{"formula": "Pt4Au8GaSn11", "sg": "C2", "xc": "PBEsol", "average DOS within approximately ±0.4 eV of the Fermi level [states/eV per atom]": 0.395}
{"formula": "Ag3AsO4", "sg": "P-43n", "case": "Se dopant on an As site, 1 in 4", "xc": "MS1", "average DOS within approximately ±0.4 eV of the Fermi level [states/eV per atom]": 0.049}
{"formula": "WMo2Se2Te4", "sg": "P-6m2", "case": "Bi substituting for Te (site 2 of 2), 1 in 16", "xc": "rVV10", "remark": "doubtful: the moment doesn't fit the electron count, so bands are partly filled on this k-mesh", "net μ_spin per cell [μ_B]": 0.747, "largest local magnetic moment (spin contribution) [μ_B]": 0.116}
{"formula": "Ba2Cu4GeSb3", "sg": "C222", "case": "As dopant on a Sb site (4-fold site), 1 in 9", "xc": "PBEsol", "average DOS within approximately ±0.4 eV of the Fermi level [states/eV per atom]": 0.345}
{"formula": "Ti4Fe5Ga", "sg": "P4/mmm", "case": "(101) facet, 5.7 Å film", "xc": "PBEsol", "work function Φ [eV]": 3.76}
{"formula": "AgCu15Al4", "sg": "P4/mmm", "case": "Ge dopant on an Al site (site 2 of 2), 25% Ge", "xc": "HSE06", "average DOS within approximately ±0.4 eV of the Fermi level [states/eV per atom]": 0.230}
{"formula": "Zr3W3Al2C4", "sg": "P-3m1", "xc": "HSE06", "average DOS within approximately ±0.4 eV of the Fermi level [states/eV per atom]": 0.303}
{"formula": "LuSi2NbO8", "sg": "I-4", "case": "neutral Nb vacancy, 48-atom cell, from the pure elements", "xc": "MACE-MPA-0 (machine-learned potential)", "energy of formation [eV]": 15.49}